Within DFT (PBEsol), YGe3 (Cmcm, #63) (-1% equibiaxial strain in (100)) is found to have a density of states within about 0.2 eV of the Fermi level of 0.327 states/eV per atom, an energy relative to the unstrained cell of 1.919 meV/atom and a mean in-plane stress, positive in tension of -1.571 GPa.
Within DFT (PBEsol), KErO2 (R-3m, #166) (uniaxial strain ε = +1.6% along [0001]) (remark: doubtful: the run may have ended in a false, metastable or unconverged electronic or spin state) is found to have a density of states within about 0.2 eV of the Fermi level of 1.727 states/eV per atom, a mean Fermi velocity of 0.270 10⁵ m/s and a spin polarisation near the Fermi level of -100 %.